[HSE06 ΔSCF] a-HfO2/a-InGa3Zn2O8 stack, O atom (bonded to 1 Ga at 1.90 Å and 2 Hf at 2.01 to 2.05 Å; 0.7 Å into the amorphous HfO2 from the interface) in a stack (remark: atoms' shifts narrowly missed their lab check; one small model of the interface): core-level shift (CLS) of O 1s from its mean binding energy at interior sites of the amorphous HfO2 = 0.96 eV
[r2SCAN on HSE06 geometries] wurtzite GaN (P63mc), As on N's site next to Mn on Ga's site, charge -1, spin 5/2, about C3v symmetry, nucleus: Ga with 4 N at 1.90 to 1.96 Å, 3.23 Å from the atom with the most spin, mean of 6 alike (remark: the isotropic part lacks core polarization; in a test radical the isotropic part was over 25% off the all-electron value): ⁶⁹Ga isotropic hyperfine coupling = 15.4 MHz, dipolar hyperfine coupling T(⁶⁹Ga) (A∥ = A_iso + 2T) = 0.66 MHz